Computed values

compound  symmetry  functional  result
Fe5Ni7  Cmmm  DFT (r2SCAN)  K$_{0}$ 198 GPa
Au$_{2}$AgCu$_{2}$Sn$_{2}$  C2/m  DFT (LDA)  volume per atom 17.3 Å^3/atom